Relaxed structures from a DFT study of interstitial Cu near the interface of SiO2 on Si3N4

They can include metastable forms and reference structures, such as a clean host or a free molecule. Learned potentials proposed many of the starting structures, and made any amorphous part.

A periodic cell (CuH11N81O75Si97, charge -1), relaxed in r2SCAN:
265
Lattice="11.3 0 0 0 11.3 0 0.0291 0.0511 25.4063" pbc="T T T"
O 8.391 9.048 0.039
O 6.156 10.172 0.116
N 1.797 6.486 0.295
Si 6.873 8.696 0.273
Si 3.125 9.619 0.299
O 10.546 10.599 0.331
O 8.961 5.874 0.39
N 10.648 7.855 0.395
Si 9.531 2.164 0.785
O 5.036 6.008 0.818
N 4.194 8.396 0.835
N 1.605 9.227 0.883
Si 2.011 1.048 0.953
Si 3.437 3.843 1.13
Si 6.105 4.819 1.054
N 3.49 11.167 1.13
Si 5.378 10.959 1.246
N 8.128 2.977 1.255
O 2.784 2.379 1.38
O 10.757 2.981 1.426
Si 9.976 6.617 1.409
N 6.118 1.074 1.558
N 5.043 3.569 1.664
N 9.169 0.756 1.864
N 11.209 5.471 1.901
Si 1.552 6.112 1.922
N 6.645 8.013 1.86
Si 10.63 11.092 1.898
Si 7.658 1.51 2.093
N 0.808 0.75 2.166
N 2.637 4.842 2.256
N 7.104 5.264 2.406
Si 5.038 8.413 2.381
Si 1.273 9.126 2.591
Si 5.409 2.211 2.678
Si 10.888 3.975 2.726
N 5.13 10.089 2.727
Si 7.941 3.824 2.772
Si 7.419 6.901 2.944
N 9.168 7.098 2.894
N 10.961 9.717 2.862
N 1.527 7.493 3.034
H 10.234 9.02 2.993
Si 3.712 10.98 3.011
N 6.959 2.502 3.418
H 3.524 7.078 3.525
N 4.242 1.261 3.624
N 0.883 3.298 3.627
N 9.449 3.741 3.619
N 2.373 10.086 3.571
N 4.41 7.526 3.709
Si 0.785 1.582 3.761
Si 2.311 4.224 3.818
H 9.788 1.793 4.05
N 10.516 1.156 4.349
Si 9.747 6.723 4.543
N 6.824 7.297 4.556
N 2.457 5.664 4.672
Si 1.384 6.936 4.74
N 1.97 1.068 4.927
N 11.232 6.224 4.864
N 3.367 3.496 4.979
Si 3.5 1.848 5.132
N 8.523 5.518 5.079
H 7.442 2.459 5.181
Si 5.258 7.175 5.161
Si 1.909 10.647 5.155
Si 9.133 3.982 5.354
N 0.34 10.34 5.692
Si 10.316 0.27 5.753
N 9.186 7.811 5.812
N 8.125 2.696 5.912
Si 3.312 4.974 5.919
Si 7.815 6.783 5.883
N 4.881 5.635 6.013
H 10.941 4.96 6.201
N 2.015 7.702 6.207
N 3.141 10.135 6.255
N 8.942 10.677 6.28
H 5.604 10.679 6.421
N 10.316 4.204 6.523
N 5.141 8.257 6.561
N 4.206 1.534 6.687
Si 3.447 8.516 6.826
Si 9.29 9.062 6.888
Si 4.334 11.134 6.976
N 10.781 0.852 7.274
N 2.324 5.168 7.361
Si 5.823 5.252 7.423
N 7.045 6.517 7.379
Si 0.362 10.617 7.391
Si 7.529 2.486 7.506
N 6.112 3.528 7.627
Si 1.901 6.801 7.729
N 7.733 9.165 7.79
Si 8.024 10.895 7.763
N 6.841 0.873 7.918
Si 6.394 8.108 7.859
N 10.762 9.273 7.966
N 1.657 0.179 8.144
Si 4.726 2.548 8.092
Si 10.328 3.791 8.144
N 0.653 3.14 8.252
Si 0.571 1.482 8.39
N 3.239 7.683 8.357
N 8.987 2.724 8.465
Si 2.009 4.06 8.616
N 4.262 10.843 8.704
N 3.317 3.087 8.887
N 4.956 5.518 8.859
N 0.65 6.961 8.933
Si 5.713 0.372 9.245
N 8.925 11.19 9.196
Si 0.267 8.597 9.3
Si 2.631 10.954 9.434
N 10.275 4.87 9.492
Si 4.358 6.992 9.461
N 5.688 8.116 9.481
Si 9.444 1.496 9.586
H 5.338 4.955 9.611
N 5.145 1.86 9.721
N 1.724 9.54 9.872
N 11.128 1.28 9.961
H 9.392 4.874 9.983
N 1.742 4.822 10.154
Si 0.283 5.739 10.17
N 6.518 10.646 10.306
Si 3.604 2.287 10.421
N 2.451 0.981 10.665
Si 8.102 11.195 10.686
Si 5.927 9.127 10.848
N 10.926 8.678 10.895
N 8.479 1.603 10.985
H 8.815 7.042 11.038
N 3.907 6.468 11.051
Si 0.681 0.864 11.37
Si 2.948 5.006 11.354
Si 1.199 9.206 11.467
N 3.675 3.456 11.729
N 11.188 6.239 11.819
Si 9.993 7.531 11.767
O 7.102 8.751 11.944
N 4.52 9.151 11.913
Si 3.797 7.624 12.323
N 0.975 10.674 12.276
N 8.743 10.781 12.254
N 2.065 8.001 12.395
Si 9.109 1.2 12.505
N 10.826 1.606 12.601
O 2.242 5.397 12.78
Si 1.169 6.604 12.929
O 5.6 4.714 12.97
Si 7.483 9.947 13.026
N 6.124 11.061 13.041
Si 4.508 3.52 13.29
N 9.625 8.144 13.33
Si 4.657 10.225 13.312
H 10.218 8.939 13.55
O 3.313 11.11 13.496
O 5.384 2.222 13.634
O 8.033 1.675 13.658
N 4.67 7.04 13.773
Si 1.753 10.743 13.789
Si 6.018 5.944 13.94
O 7.463 6.74 13.902
Si 6.518 1.148 13.967
Si 0.132 1.864 14.16
O 1.099 3.139 14.333
O 0.849 6.885 14.509
Si 8.422 7.926 14.538
O 1.035 0.601 14.611
O 3.564 3.728 14.641
O 1.547 9.426 14.672
N 7.593 9.44 14.679
N 4.874 9.535 14.903
O 10.203 1.95 15.181
O 6.213 5.147 15.35
Si 4.535 7.909 15.264
O 6.418 0.53 15.483
Si 2.225 3.318 15.508
Si 1.544 8.022 15.463
Si 6.29 10.194 15.667
O 3.062 7.622 15.842
O 9.12 7.725 15.978
O 2.426 1.907 16.336
O 5.643 7.383 16.358
O 1.564 4.404 16.561
Si 10.216 1.924 16.791
Si 6.33 5.942 16.753
O 10.554 5.831 16.93
O 0.834 8.265 16.883
O 8.733 1.491 17.2
O 0.092 0.966 17.326
Si 9.304 6.783 17.282
O 6.084 9.994 17.278
O 10.516 3.374 17.367
O 7.825 6.08 17.375
Si 1.702 0.917 17.457
Si 0.203 4.636 17.48
O 1.999 10.595 17.503
O 5.443 5.085 17.759
Si 1.265 9.258 18.114
Si 7.947 1.785 18.573
O 4.626 2.806 18.631
O 7.242 3.242 18.578
O 6.811 0.697 18.75
O 9.639 7.536 18.688
Si 5.791 10.78 18.685
O 2.226 1.563 18.845
Si 5.782 3.918 18.82
O 11.142 9.689 18.769
O 4.352 0.178 18.933
O 0.501 4.862 19.021
O 2.194 8.418 19.165
Si 3.76 1.642 19.367
Si 9.996 8.861 19.569
O 9.018 1.541 19.747
O 8.586 9.625 19.774
O 6.047 9.804 19.961
O 5.818 4.698 20.222
O 3.807 6.5 20.315
Si 2.491 7.456 20.475
Si 0.758 4.943 20.639
O 1.204 6.516 20.74
O 1.916 3.835 20.823
O 3.782 2.026 20.931
Si 7.394 9.839 20.869
O 10.592 8.751 21.083
Si 4.853 5.582 21.179
Si 8.943 1.005 21.273
O 10.672 4.485 21.409
O 7.646 11.325 21.518
O 10.219 0.068 21.584
O 2.836 8.463 21.714
Si 3.072 3.249 21.786
O 5.805 6.556 22.036
O 7.336 8.696 22.019
O 8.928 2.391 22.108
O 4.137 4.448 22.08
Si 10.824 9.984 22.142
O 1.102 10.301 22.356
Si 10.102 3.452 22.55
Si 6.862 7.399 22.898
Si 2.146 9.216 22.949
O 11.289 2.46 22.995
O 2.583 2.555 23.133
O 1.636 5.341 23.105
O 8.133 6.45 23.279
O 10.079 9.511 23.499
O 9.377 4.256 23.791
O 1.183 8.22 23.784
O 3.749 6.757 23.986
Si 1.233 2.646 24.07
O 3.186 9.816 24.076
Si 2.543 5.647 24.323
Si 8.338 5.321 24.437
N 6.2 7.82 24.428
H 9.782 1.795 24.82
O 1.452 1.138 24.882
O 3.426 4.428 25.033
O 6.897 4.766 24.99
Si 4.761 7.218 25.133
Si 9.951 9.313 25.089
Cu 0.583 4.303 25.383
Si 1.003 7.954 25.353

A periodic cell (CuH11N81O75Si97, charge -1), relaxed in r2SCAN:
265
Lattice="11.3 0 0 0 11.3 0 0.0291 0.0511 25.4063" pbc="T T T"
Si 1.089 8.018 0.007
O 6.395 10.217 0.143
Si 6.918 8.68 0.232
O 9.047 5.897 0.345
Si 3.216 9.826 0.262
N 1.937 6.633 0.401
N 10.759 7.895 0.443
O 10.469 10.595 0.358
Si 9.634 2.208 0.613
O 11.16 2.856 0.697
O 5.011 6.048 0.798
N 4.243 8.499 0.795
Si 1.203 1.805 0.854
N 1.696 9.366 0.89
Si 3.43 3.876 1.136
Si 6.09 4.879 1.055
N 3.814 11.218 1.059
O 2.549 2.535 1.335
N 8.375 3.133 1.252
Si 5.544 10.977 1.253
Si 10.048 6.632 1.383
N 6.282 1.12 1.568
N 5.048 3.575 1.621
N 6.669 8.041 1.834
N 9.276 0.899 1.851
Si 1.59 6.168 1.946
Si 10.63 11.138 1.903
N 11.257 5.522 1.961
Si 7.789 1.655 2.054
N 0.678 0.917 2.217
N 2.735 4.938 2.286
N 7.117 5.328 2.392
Si 5.07 8.508 2.359
Si 5.506 2.251 2.642
Si 1.341 9.235 2.576
Si 8.068 3.949 2.742
N 5.247 10.146 2.793
Si 3.782 11.086 2.847
Si 7.417 6.962 2.926
N 9.179 7.107 2.886
H 10.312 9.055 2.949
N 11.01 9.79 2.882
N 1.51 7.577 3.082
N 7.067 2.636 3.357
Si 11.025 4.628 3.415
H 3.586 7.068 3.466
N 2.426 10.228 3.502
N 4.295 1.353 3.573
N 0.926 3.442 3.707
N 9.523 3.875 3.693
N 4.438 7.563 3.674
Si 0.732 1.722 3.796
Si 2.434 4.262 3.809
H 9.727 1.796 4.027
N 10.497 1.315 4.462
Si 9.681 6.713 4.52
N 11.19 5.998 4.622
N 6.852 7.386 4.574
N 2.453 5.691 4.701
Si 1.364 6.932 4.71
N 1.975 1.167 4.902
N 3.462 3.548 4.987
Si 3.543 1.888 5.084
N 8.466 5.547 5.115
Si 5.263 7.234 5.14
Si 1.921 10.741 5.086
H 7.401 2.486 5.185
Si 9.058 4.003 5.414
N 0.358 10.415 5.668
Si 10.311 0.316 5.773
N 9.291 7.774 5.841
N 8.072 2.705 5.933
Si 3.326 5.005 5.942
Si 7.808 6.839 5.913
N 4.885 5.686 6.013
N 1.871 7.701 6.212
N 3.09 10.147 6.234
H 10.914 4.927 6.324
N 8.945 10.683 6.27
H 5.573 10.684 6.401
N 10.216 4.248 6.613
N 5.086 8.285 6.557
N 4.195 1.539 6.67
Si 3.372 8.527 6.794
Si 9.315 9.08 6.883
Si 4.302 11.135 6.956
N 10.757 0.846 7.317
N 2.292 5.169 7.361
Si 5.811 5.274 7.419
N 7.027 6.552 7.395
Si 0.383 10.635 7.371
Si 7.487 2.483 7.529
N 6.081 3.542 7.638
Si 1.843 6.794 7.736
N 7.718 9.159 7.744
Si 8.008 10.893 7.749
N 6.82 0.864 7.914
Si 6.349 8.134 7.851
N 10.78 9.284 7.948
Si 4.691 2.549 8.078
N 1.652 0.199 8.154
Si 10.275 3.78 8.217
N 0.609 3.147 8.272
N 3.184 7.686 8.325
Si 0.551 1.484 8.418
N 8.944 2.705 8.496
Si 1.976 4.061 8.623
N 4.238 10.839 8.688
N 4.921 5.537 8.841
N 3.284 3.085 8.883
N 0.599 6.95 8.943
Si 5.684 0.366 9.233
N 8.894 11.164 9.2
Si 0.251 8.603 9.302
Si 4.312 7.007 9.442
Si 2.617 10.954 9.438
N 5.636 8.138 9.468
Si 9.418 1.464 9.598
N 10.236 4.848 9.563
H 5.289 4.971 9.597
N 5.116 1.856 9.706
N 1.708 9.537 9.876
N 11.105 1.269 9.984
H 9.363 4.867 10.069
N 1.717 4.823 10.161
Si 0.255 5.732 10.197
N 6.481 10.643 10.304
Si 3.582 2.284 10.418
N 2.434 0.976 10.676
Si 8.067 11.172 10.69
Si 5.879 9.131 10.849
N 10.906 8.681 10.894
N 8.454 1.575 10.997
N 3.87 6.479 11.035
H 8.802 7.04 11.024
Si 0.661 0.853 11.39
Si 2.929 5.006 11.357
Si 1.18 9.203 11.473
N 3.658 3.454 11.724
N 11.167 6.242 11.837
Si 9.972 7.532 11.765
O 7.051 8.731 11.938
N 4.473 9.16 11.913
Si 3.767 7.624 12.32
N 0.957 10.664 12.291
N 8.708 10.748 12.254
N 2.037 7.997 12.405
Si 9.087 1.163 12.514
N 10.792 1.585 12.62
O 2.227 5.397 12.785
O 5.582 4.708 12.944
Si 1.149 6.6 12.945
Si 7.444 9.919 13.028
N 6.093 11.042 13.046
Si 4.504 3.505 13.28
N 9.588 8.14 13.321
Si 4.614 10.224 13.323
H 10.174 8.94 13.548
O 3.27 11.113 13.532
O 5.396 2.213 13.605
O 8.034 1.627 13.69
N 4.645 7.032 13.758
Si 1.71 10.725 13.82
Si 5.985 5.928 13.929
O 7.438 6.709 13.903
Si 6.504 1.123 13.975
Si 0.115 1.86 14.171
O 1.178 3.064 14.258
O 0.827 6.87 14.524
Si 8.394 7.901 14.532
O 0.93 0.543 14.644
O 3.585 3.693 14.65
O 1.531 9.401 14.699
N 7.558 9.41 14.681
N 4.838 9.517 14.902
O 10.239 2.11 15.226
O 6.141 5.116 15.335
Si 4.512 7.889 15.259
O 6.383 0.507 15.487
Si 2.24 3.249 15.489
Si 1.527 7.996 15.49
Si 6.255 10.169 15.669
O 3.047 7.586 15.846
O 9.123 7.678 15.95
O 2.411 1.831 16.315
O 5.632 7.361 16.339
O 1.542 4.325 16.529
Si 6.297 5.909 16.736
Si 10.222 1.934 16.831
O 10.528 5.731 16.88
O 0.829 8.213 16.918
O 8.717 1.51 17.164
Si 9.289 6.702 17.23
O 0.065 0.901 17.297
O 7.812 6.007 17.303
O 6.041 9.963 17.273
Si 1.674 0.865 17.463
Si 0.222 4.601 17.492
O 10.571 3.308 17.562
O 1.962 10.543 17.561
O 5.435 5.091 17.79
Si 1.234 9.199 18.169
Si 7.929 1.76 18.548
O 4.597 2.79 18.556
O 7.222 3.217 18.57
O 9.602 7.439 18.64
O 6.791 0.673 18.706
Si 5.752 10.771 18.67
O 2.192 1.565 18.829
Si 5.759 3.884 18.814
O 11.097 9.597 18.809
O 4.318 0.18 18.898
O 0.593 4.976 18.994
O 2.164 8.359 19.22
Si 3.735 1.647 19.333
Si 9.904 8.762 19.535
O 9.016 1.493 19.7
O 8.498 9.551 19.67
O 5.986 9.808 19.956
O 3.83 6.426 20.244
O 5.778 4.586 20.256
Si 2.545 7.401 20.51
Si 0.758 4.931 20.623
Si 7.362 9.807 20.821
O 3.81 2.063 20.885
O 1.884 3.813 20.883
O 1.276 6.459 20.9
O 10.389 8.569 21.069
Si 8.995 0.913 21.212
Si 4.844 5.541 21.177
O 10.661 4.451 21.354
O 10.229 11.206 21.453
O 7.664 11.284 21.465
Si 3.076 3.218 21.81
O 3.027 8.332 21.76
O 5.806 6.519 22.012
O 7.309 8.675 21.975
Si 10.822 9.821 22.044
O 1.126 9.937 22.019
O 9.058 2.276 22.076
O 4.058 4.488 22.122
Si 10.113 3.438 22.536
Si 6.84 7.397 22.878
Si 2.227 9.15 22.9
Si 1.278 1.45 23.182
O 2.603 2.537 23.162
O 0.033 2.7 23.255
O 8.123 6.477 23.275
O 1.355 5.339 23.493
O 10.192 9.496 23.494
O 9.279 4.245 23.709
O 1.279 8.224 23.828
O 3.734 6.761 23.97
O 3.197 9.888 24.009
Si 8.339 5.35 24.428
N 6.169 7.847 24.391
Si 2.529 5.738 24.455
H 9.408 1.713 24.695
Cu 0.446 4.226 24.715
O 1.346 1.099 24.881
O 3.341 4.449 25.048
O 6.908 4.81 25.015
Si 4.736 7.283 25.125
Si 9.997 9.279 25.073
O 8.488 8.868 25.326

A periodic cell (CuH11N81O75Si97, net moment 1 μB), relaxed in r2SCAN:
265
Lattice="11.3 0 0 0 11.3 0 0.0291 0.0511 25.4063" pbc="T T T"
Si 0.987 7.961 0.004
O 6.166 10.18 0.099
Si 6.846 8.685 0.246
Si 3.136 9.648 0.307
O 10.499 10.598 0.321
O 9.034 5.839 0.376
N 1.877 6.606 0.419
N 10.657 7.875 0.409
Si 9.562 2.211 0.756
O 5.001 5.98 0.756
N 4.197 8.41 0.818
N 1.609 9.301 0.911
Si 2.029 1.033 0.965
Si 6.105 4.827 1.031
N 3.513 11.197 1.127
N 8.156 3.012 1.224
O 10.812 3.159 1.231
Si 3.433 3.857 1.182
Si 5.407 10.974 1.239
O 2.734 2.407 1.348
Si 9.99 6.64 1.423
N 6.154 1.086 1.553
N 5.048 3.567 1.647
N 6.629 8.006 1.834
N 9.225 0.836 1.86
Si 10.636 11.107 1.881
N 11.239 5.552 1.96
Si 1.574 6.169 2.008
N 0.794 0.785 2.144
Si 7.69 1.552 2.072
N 2.64 4.864 2.291
N 7.103 5.284 2.37
Si 5.04 8.425 2.377
Si 1.287 9.176 2.625
Si 5.438 2.222 2.677
Si 7.962 3.861 2.748
Si 10.918 4.024 2.68
N 5.147 10.104 2.712
Si 7.41 6.913 2.934
N 9.154 7.122 2.883
N 10.967 9.75 2.863
H 10.244 9.058 3.033
Si 3.742 11.007 3.019
N 1.556 7.553 3.097
N 6.99 2.536 3.392
N 4.263 1.29 3.619
N 0.882 3.303 3.585
N 9.482 3.753 3.567
H 3.447 7.269 3.554
N 2.393 10.137 3.575
N 4.405 7.551 3.705
Si 0.783 1.595 3.767
Si 2.298 4.241 3.847
H 9.787 1.787 4.054
N 10.523 1.165 4.358
Si 9.738 6.742 4.535
N 6.809 7.287 4.538
N 2.429 5.677 4.702
Si 1.376 6.966 4.793
N 1.978 1.093 4.922
N 11.222 6.261 4.873
N 3.358 3.513 4.992
N 8.521 5.513 5.04
Si 3.51 1.868 5.141
H 7.455 2.466 5.172
Si 5.247 7.185 5.162
Si 1.924 10.673 5.173
Si 9.154 3.985 5.332
N 0.355 10.348 5.69
Si 10.323 0.27 5.76
N 9.163 7.814 5.799
N 8.145 2.7 5.895
Si 3.307 4.991 5.938
Si 7.805 6.771 5.866
N 4.878 5.644 6.014
H 10.938 4.988 6.205
N 2.019 7.72 6.242
N 3.157 10.146 6.255
N 8.949 10.674 6.276
H 5.619 10.686 6.411
N 10.321 4.22 6.512
N 5.147 8.264 6.564
N 4.219 1.542 6.683
Si 3.457 8.53 6.85
Si 9.287 9.058 6.888
Si 4.353 11.142 6.976
N 10.787 0.849 7.278
N 2.333 5.179 7.38
Si 5.827 5.253 7.421
N 7.049 6.515 7.366
Si 0.366 10.613 7.396
Si 7.543 2.489 7.496
N 6.123 3.53 7.612
Si 1.915 6.809 7.76
N 7.74 9.166 7.792
Si 8.033 10.897 7.764
N 6.851 0.876 7.911
Si 6.404 8.107 7.861
N 10.765 9.264 7.96
N 1.663 0.178 8.143
Si 4.739 2.554 8.095
Si 10.337 3.794 8.136
N 0.661 3.14 8.238
Si 0.579 1.483 8.393
N 3.257 7.689 8.377
N 8.998 2.725 8.456
Si 2.014 4.058 8.625
N 4.272 10.848 8.701
N 3.326 3.086 8.887
N 4.97 5.515 8.862
N 0.659 6.963 8.949
Si 5.724 0.375 9.246
N 8.935 11.194 9.195
Si 0.267 8.599 9.306
Si 2.637 10.956 9.435
N 10.283 4.87 9.485
Si 4.377 6.988 9.473
N 5.705 8.111 9.485
Si 9.449 1.501 9.588
H 5.356 4.95 9.611
N 5.158 1.865 9.719
N 1.724 9.545 9.873
N 11.136 1.288 9.964
H 9.396 4.883 9.967
N 1.747 4.814 10.163
Si 0.288 5.734 10.177
N 6.526 10.646 10.305
Si 3.615 2.287 10.423
N 2.46 0.981 10.665
Si 8.11 11.193 10.685
N 10.929 8.68 10.9
Si 5.933 9.127 10.851
N 8.483 1.603 10.986
H 8.821 7.037 11.035
N 3.917 6.465 11.058
Si 0.687 0.865 11.373
Si 2.958 5.003 11.36
Si 1.203 9.207 11.47
N 3.69 3.454 11.732
N 11.193 6.235 11.82
Si 9.997 7.527 11.768
O 7.104 8.744 11.946
N 4.522 9.154 11.914
Si 3.801 7.625 12.327
N 0.979 10.676 12.279
N 8.748 10.776 12.251
N 2.068 8 12.398
Si 9.116 1.194 12.504
N 10.825 1.606 12.607
O 2.252 5.395 12.785
Si 1.174 6.599 12.928
O 5.616 4.715 12.974
Si 7.488 9.942 13.023
N 6.129 11.056 13.046
Si 4.53 3.516 13.288
N 9.63 8.137 13.331
Si 4.654 10.229 13.315
H 10.219 8.936 13.548
O 3.304 11.11 13.515
O 5.409 2.219 13.626
O 8.057 1.658 13.676
N 4.672 7.04 13.779
Si 1.741 10.742 13.799
O 7.467 6.73 13.923
Si 6.534 1.141 13.972
Si 6.017 5.942 13.95
Si 0.139 1.875 14.159
O 1.167 3.108 14.28
O 0.853 6.873 14.51
Si 8.43 7.92 14.539
O 0.99 0.578 14.629
O 3.601 3.716 14.652
O 1.538 9.421 14.681
N 7.602 9.434 14.677
N 4.876 9.535 14.905
O 10.247 2.077 15.211
Si 4.534 7.912 15.267
O 6.19 5.146 15.368
O 6.427 0.525 15.488
Si 2.253 3.288 15.485
Si 1.543 8.012 15.46
Si 6.3 10.187 15.655
O 3.061 7.625 15.85
O 9.133 7.719 15.98
O 2.428 1.874 16.323
O 5.638 7.389 16.369
O 1.565 4.37 16.534
Si 10.239 1.94 16.815
Si 6.322 5.95 16.762
O 10.528 5.77 16.9
O 0.823 8.232 16.883
O 8.74 1.526 17.194
O 0.084 0.916 17.298
Si 9.307 6.758 17.266
O 6.105 9.976 17.267
Si 1.693 0.879 17.434
O 7.824 6.075 17.373
O 10.588 3.327 17.522
Si 0.227 4.628 17.464
O 1.996 10.556 17.521
O 5.452 5.116 17.805
Si 1.235 9.226 18.112
O 4.615 2.789 18.549
Si 7.943 1.783 18.565
O 7.231 3.238 18.603
O 6.815 0.686 18.739
O 9.664 7.491 18.683
Si 5.798 10.765 18.66
O 2.216 1.543 18.823
Si 5.762 3.901 18.812
O 11.112 9.68 18.751
O 4.354 0.162 18.896
O 0.583 4.983 18.985
O 2.103 8.353 19.201
Si 3.763 1.628 19.297
Si 9.987 8.831 19.551
O 9.009 1.522 19.744
O 8.572 9.58 19.766
O 6.03 9.789 19.943
O 5.723 4.595 20.263
O 3.799 6.502 20.316
Si 2.469 7.433 20.511
Si 0.722 4.923 20.597
Si 7.374 9.802 20.849
O 3.804 2.046 20.863
O 1.826 3.784 20.884
O 1.252 6.433 20.936
O 10.602 8.726 21.064
Si 4.81 5.557 21.186
Si 8.922 0.964 21.257
O 10.635 4.447 21.357
O 7.633 11.283 21.51
O 10.208 0.044 21.578
Si 3.063 3.207 21.736
O 2.829 8.455 21.735
O 5.795 6.488 22.049
O 7.311 8.652 21.992
O 8.9 2.351 22.107
O 3.996 4.49 22.108
Si 10.815 9.956 22.127
O 1.089 10.29 22.368
Si 10.072 3.417 22.502
O 11.278 2.413 22.938
Si 6.849 7.367 22.885
Si 2.144 9.219 22.965
O 2.605 2.474 23.087
O 8.138 6.444 23.282
O 10.081 9.481 23.486
O 1.251 5.236 23.629
O 9.411 4.242 23.772
O 1.213 8.211 23.826
Si 1.248 2.444 23.97
O 3.681 6.725 23.965
O 3.186 9.837 24.08
Si 8.363 5.316 24.434
N 6.158 7.814 24.395
Si 2.491 5.709 24.496
H 9.797 1.801 24.8
O 1.469 1.051 24.872
O 6.915 4.775 24.976
Cu 0.41 4.236 25.089
O 3.297 4.407 25.077
Si 4.725 7.222 25.105
Si 9.932 9.299 25.076
O 8.401 9.037 25.393
